Calculated properties

1. conversion of surface-bound MoOCl4 and SiH3 into surface-bound MoOCl3 and SiH3Cl on Mo(321): rev-vdW-DF2 (remark: this method missed its lab check; only an estimate, as no saddle converged; further bonds break past the saddle) activation energy relative to the separately adsorbed reactants 0.66 eV
2. the reaction acac* + O* → CH3C(O)CHC(CH2)O* + OH* on Ru(10-11), acac: acetylacetonate: optB88-vdW//rev-vdW-DF2 (remark: the same calculation in rev-vdW-DF2 missed its lab check) activation energy relative to the separately adsorbed reactants 1.15 eV
3. reaction Ir(C2H4)2(acac)* + O* → Ir(C2H4)2* + CH3C(O)2CHC(CH3)O* on Ir(211), acac: acetylacetonate: r2SCAN+rVV10//rev-vdW-DF2 (remark: the same calculation in rev-vdW-DF2 missed its lab check; only an estimate, as no saddle converged) activation energy relative to the separately adsorbed reactants 2.15 eV
4. elementary step CH2CHCHCH2* + O* → CH2CHCCH2* + OH* on Rh(211): RPBE//rev-vdW-DF2 activation energy relative to the separately adsorbed reactants 2.20 eV